| Crystal | Symmetry | Case | Functional | Remark | Result |
|---|---|---|---|---|---|
| cubic InNb4Te4Se4(0 0 1) surface | F-43m | 5.5 Å film | r²SCAN | - | ⟨dNN⟩ 2.619 Å; height difference between the highest and lowest nuclei in the film 3.285 Å; minimum nearest-neighbour distance 2.492 Å |
| hexagonal Sr-Ca-Ag compound Sr2CaAg6(10-10) surface | P6/mmm | 21.2 Å film | r²SCAN | - | ⟨dNN⟩ 2.923 Å; height difference between the highest and lowest nuclei in the film 18.94 Å; minimum nearest-neighbour distance 2.712 Å |
| tetragonal CuTiGeSi(1 0 0) surface | P4/nmm | 5.4 Å film | r²SCAN | - | ⟨dNN⟩ 2.480 Å; height difference between the highest and lowest nuclei in the film 3.651 Å; minimum nearest-neighbour distance 2.399 Å |
| tetragonal V-Rh-Pt compound V5RhPt4(1 1 0) surface | P4/mmm | 3.8 Å film | r²SCAN | - | ⟨dNN⟩ 2.517 Å; height difference between the highest and lowest nuclei in the film 1.851 Å; minimum nearest-neighbour distance 2.460 Å |
| LaYBC2 | I4mm | (100) surface, 9.4 Å film | r²SCAN | - | ⟨dNN⟩ 1.843 Å; minimum nearest-neighbour distance 1.450 Å |
| rhombohedral tantalum nickel silicide TaNiSi(11-20) surface | R-3m | 5.8 Å film | r²SCAN | - | ⟨dNN⟩ 2.348 Å; height difference between the highest and lowest nuclei in the film 3.865 Å; minimum nearest-neighbour distance 2.271 Å |
| orthorhombic Zn3SSeTe(1 0 0) surface | Imm2 | 4.0 Å film | HSE | - | ⟨dNN⟩ 2.354 Å; height difference between the highest and lowest nuclei in the film 4.082 Å; minimum nearest-neighbour distance 2.249 Å |
| orthorhombic lanthanum cobalt germanide LaCoGe2(0 0 1) surface | Cmcm | 8.4 Å film | r²SCAN | - | ⟨dNN⟩ 2.549 Å; height difference between the highest and lowest nuclei in the film 6.478 Å; minimum nearest-neighbour distance 2.325 Å |
| Ruddlesden–Popper potassium tetrafluoronickelate(0 0 1) surface | - | 13.0 Å film | HSE | not the ground state | ⟨dNN⟩ 2.208 Å; height difference between the highest and lowest nuclei in the film 10.57 Å; minimum nearest-neighbour distance 1.995 Å |
| La3RhNi2Sn3 | - | (10-10) film, about 13 Å thick (on the ordered crystal's own axes), with Y for the outermost La | GGA-PBEsol | - | ⟨dNN⟩ 2.748 Å; separation of the outermost nuclei along the surface normal 11.00 Å; nearest-neighbour distance from a substitution site to the rest of the slab 2.724 Å |
| tetragonal Ti-Mn-Fe compound Ti2MnFe(1 1 0) surface | P4/mmm | 8.3 Å film | GGA-PBEsol | - | ⟨dNN⟩ 2.480 Å; height difference between the highest and lowest nuclei in the film 6.258 Å; minimum nearest-neighbour distance 2.419 Å |
| Fr2KYBr6 | Fm-3m | (110) surface, 16.5 Å film | HSE | - | ⟨dNN⟩ 3.034 Å; height difference between the highest and lowest nuclei in the film 15.85 Å; minimum nearest-neighbour distance 2.716 Å |
| rhombohedral lanthanum bismuth telluride La2BiTe(11-20) surface | R-3m | 4.6 Å film | r²SCAN | - | ⟨dNN⟩ 3.133 Å; height difference between the highest and lowest nuclei in the film 2.781 Å; minimum nearest-neighbour distance 3.126 Å |
| BaPdZnAl | R3m | (11-20) surface, 6.5 Å film | r²SCAN | - | ⟨dNN⟩ 2.694 Å; height difference between the highest and lowest nuclei in the film 5.621 Å; minimum nearest-neighbour distance 2.421 Å |
| monoclinic magnesium sesquicarbide(0 1 0) surface | C2/m | 14.0 Å film | HSE | - | ⟨dNN⟩ 1.684 Å; height difference between the highest and lowest nuclei in the film 11.83 Å; minimum nearest-neighbour distance 1.318 Å |
| hexagonal strontium rhodium arsenide SrRhAs(11-20) surface | P6_3/mmc | 8.3 Å film | r²SCAN | - | ⟨dNN⟩ 2.606 Å; height difference between the highest and lowest nuclei in the film 6.309 Å; minimum nearest-neighbour distance 2.302 Å |